PBEsol on HSE06 geometries gives a Mg–Zr defect pair (Mg_In–Zr_In) in bixbyite indium sesquioxide (charge +1, spin 1/2, on the In site with 6 O at a mean 2.18 Å and the In site with 6 O at a mean 2.19 Å, about C1 symmetry, nucleus: In with 6 O at 2.12 to 2.32 Å, 4.82 Å from the atom with the most spin) a quadrupole coupling eQVzz/h of ¹¹⁵In of -91.1 MHz and a net spin on the atom (in its Voronoi cell) of 0.002 electrons.